[transition-state theory on optB88-vdW//r2SCAN+rVV10] amorphous SiO₂ with 4.1 OH per 100 Å² of surface, MoOF4 adsorbed on a full inhibitor layer of acetic acid (bound by AcOH + OH* → C2H3O2* + H2O; 3.4 per nm²), cell footprint 1.45 nm² (remark: not checked against measurements; one patch of a glass that a learned potential made; the slab has a lower form; with estimated vibrations): Arrhenius activation energy of molecular desorption (400 °C) = 1.07 eV, log10 of the rate constant of molecular desorption in s⁻¹ (250 °C) = 7.5, log10 of the rate constant of molecular desorption in s⁻¹ (400 °C) = 9.9, log10 of the rate constant of molecular desorption in s⁻¹ (550 °C) = 11.3
[transition-state theory on r2SCAN+rVV10] bare ruthenium(0001), tricarbonyl(trimethylenemethane)ruthenium adsorbed on a full inhibitor layer of pivalic acid (bound by tBuCOOH → C5H9O2* + ½ H2; 3.8 per nm²), cell footprint 1.57 nm² (remark: not checked against measurements; with estimated vibrations): Arrhenius activation energy of molecular desorption (250 °C) = 0.51 eV, log10 of the prefactor of molecular desorption in s⁻¹ (250 °C) = 17.6, log10 of the rate constant of molecular desorption in s⁻¹ (150 °C) = 11.5, log10 of the rate constant of molecular desorption in s⁻¹ (250 °C) = 12.7
[transition-state theory on HSE06-D3(BJ)//r2SCAN+rVV10] amorphous Al₂O₃ with 7.2 OH per 100 Å² of surface, tetrakis(dimethylamido)titanium adsorbed, cell footprint 1.11 nm² (remark: not checked against measurements; one patch of a glass that a learned potential made; the slab has a lower form): Arrhenius activation energy of molecular desorption (250 °C) = 1.39 eV, log10 of the rate constant of molecular desorption in s⁻¹ (150 °C) = 5.7, log10 of the rate constant of molecular desorption in s⁻¹ (250 °C) = 8.9, log10 of the rate constant of molecular desorption in s⁻¹ (350 °C) = 11.0, log10 of the rate constant of molecular desorption in s⁻¹ (450 °C) = 12.6
[transition-state theory on rev-vdW-DF2//r2SCAN+rVV10] a-Si₃N₄ surface bearing 4.3 NH₂ groups and 4.3 NH groups per nm², H2O adsorbed on a full inhibitor layer of HCOOH (bound by HCOOH + NH2* → CHO2* + NH3; 4.3 per nm²), cell footprint 1.16 nm² (remark: r2SCAN+rVV10 missed its lab check on layers' densities and losses; one patch of a glass that a learned potential made; the slab has a lower form): Arrhenius activation energy of molecular desorption (250 °C) = 0.34 eV, log10 of the rate constant of molecular desorption in s⁻¹ (150 °C) = 11.5, log10 of the rate constant of molecular desorption in s⁻¹ (250 °C) = 12.3, log10 of the rate constant of molecular desorption in s⁻¹ (350 °C) = 12.8
[transition-state theory on optB88-vdW//r2SCAN+rVV10] bare tungsten(110), HfCl4 adsorbed on a full inhibitor layer of (dimethylamino)trimethylsilane (bound by SiMe3(NMe2) → SiC5H14N* + ½ H2; 2.0 per nm²), less one molecule per cell,, cell footprint 1.48 nm² (remark: not checked against measurements; with estimated vibrations): Arrhenius activation energy of molecular desorption (250 °C) = 3.31 eV, log10 of the rate constant of molecular desorption in s⁻¹ (150 °C) = -21.1, log10 of the rate constant of molecular desorption in s⁻¹ (250 °C) = -13.5, log10 of the rate constant of molecular desorption in s⁻¹ (350 °C) = -8.4
[transition-state theory on HSE06-D3(BJ)//r2SCAN+rVV10] Cu₂O(100) slab with 5.6 bridge-bonded OH per nm² (native Cu oxide model), bis(cyclopentadienyl)cobalt adsorbed, cell footprint 1.43 nm² (remark: not checked against measurements): Arrhenius activation energy of molecular desorption (250 °C) = 0.73 eV, log10 of the rate constant of molecular desorption in s⁻¹ (150 °C) = 8.2, log10 of the rate constant of molecular desorption in s⁻¹ (250 °C) = 9.9, log10 of the rate constant of molecular desorption in s⁻¹ (350 °C) = 11.0, log10 of the rate constant of molecular desorption in s⁻¹ (450 °C) = 11.8
[transition-state theory on optB88-vdW//r2SCAN+rVV10] bare molybdenum(110), tetrakis(dimethylamido)hafnium adsorbed on a full inhibitor layer of aniline (bound by aniline → C6H6N* + ½ H2; 2.6 per nm²), less one molecule per cell,, cell footprint 1.54 nm² (remark: not checked against measurements; with estimated vibrations): Arrhenius activation energy of molecular desorption (250 °C) = 1.03 eV, log10 of the rate constant of molecular desorption in s⁻¹ (150 °C) = 6.7, log10 of the rate constant of molecular desorption in s⁻¹ (250 °C) = 9.1, log10 of the rate constant of molecular desorption in s⁻¹ (350 °C) = 10.7
[transition-state theory on optB88-vdW//r2SCAN+rVV10] clean TiN(100) surface, tetrakis(dimethylamido)zirconium adsorbed on a full inhibitor layer of acetic acid (bound by AcOH → C2H3O2* + ½ H2; 5.6 per nm²), less one molecule per cell,, cell footprint 1.78 nm² (remark: not checked against measurements; its electronic state is in doubt; with estimated vibrations): Arrhenius activation energy of molecular desorption (250 °C) = 1.31 eV, log10 of the rate constant of molecular desorption in s⁻¹ (150 °C) = 3.4, log10 of the rate constant of molecular desorption in s⁻¹ (250 °C) = 6.4, log10 of the rate constant of molecular desorption in s⁻¹ (350 °C) = 8.4
[transition-state theory on HSE06-D3(BJ)//r2SCAN+rVV10] amorphous HfO₂ with 6.7 OH per 100 Å² of surface, methoxo(methyl)bis(methylcyclopentadienyl)hafnium adsorbed on a full inhibitor layer of (dimethylamino)trimethylsilane (bound by SiMe3(NMe2) + H* → SiC3H9* + C2H7N; 2.5 per nm²), cell footprint 1.19 nm² (remark: not checked against measurements; one patch of a glass that a learned potential made; with estimated vibrations): Arrhenius activation energy of molecular desorption (250 °C) = 0.82 eV, log10 of the rate constant of molecular desorption in s⁻¹ (150 °C) = 9.0, log10 of the rate constant of molecular desorption in s⁻¹ (250 °C) = 10.8, log10 of the rate constant of molecular desorption in s⁻¹ (350 °C) = 12.1
[transition-state theory on optB88-vdW//r2SCAN+rVV10] bare copper(111), MoO2Cl2 adsorbed on a full inhibitor layer of acetylacetone (enol) (bound by Hacac → C5H7O2* + ½ H2; 2.7 per nm²), less one molecule per cell,, cell footprint 1.48 nm² (remark: not checked against measurements; with estimated vibrations): Arrhenius activation energy of molecular desorption (400 °C) = 1.43 eV, log10 of the rate constant of molecular desorption in s⁻¹ (250 °C) = 3.7, log10 of the rate constant of molecular desorption in s⁻¹ (400 °C) = 6.7, log10 of the rate constant of molecular desorption in s⁻¹ (550 °C) = 8.7
[transition-state theory on r2SCAN+rVV10] bare C54-TiSi2(001), tricarbonyl(trimethylenemethane)ruthenium adsorbed on a full inhibitor layer of trimethoxy(propyl)silane (bound by Si(nPr)(OMe)3 → SiC5H13O2* + CH3O*; 1.3 per nm²), 1.57 nm² cell (remark: not checked against measurements; the slab has a lower form; with estimated vibrations): Arrhenius activation energy of molecular desorption (250 °C) = 0.69 eV, log10 of the prefactor of molecular desorption in s⁻¹ (250 °C) = 19.2, log10 of the rate constant of molecular desorption in s⁻¹ (150 °C) = 10.9, log10 of the rate constant of molecular desorption in s⁻¹ (250 °C) = 12.5